Calculated properties

CoSi (cobalt monosilicide) in C2/m by DFT-r2SCAN => density of states at the Fermi energy 0.36 per eV per atom
Cs2Pu2Cl7 in Cmmm by r2SCAN+U => minimum Pu–Cl interatomic distance 2.88 Å, minimum Cs–Cl interatomic distance 3.36 Å
Ca3Au2Al3 in Pnma by DFT-r2SCAN => intraband plasma frequency 2.54 eV, rms band velocity at the Fermi level 3.07 ×10⁵ m/s, figure of merit ρ0λ 25.8 ×10⁻¹⁶ Ω m², smallest intraband plasma frequency 2.47 eV, ħω_p (max) 2.61 eV, resistivity × MFP along the best axis 23.6 ×10⁻¹⁶ Ω m²
Ca₃Pd₇Sb₄ in C2/m by DFT-r2SCAN => minimum Pd–Sb interatomic distance 2.62 Å, minimum Ca–Sb interatomic distance 3.08 Å, minimum Ca–Pd interatomic distance 3.10 Å